Computed values

InGeSbO6 (P42nm)
functional: DFT-r2SCAN
remark: signs depend on the cell's orientation
second-harmonic coefficient (d33): -0.84 pm/V
second-harmonic coefficient (d31): 0.49 pm/V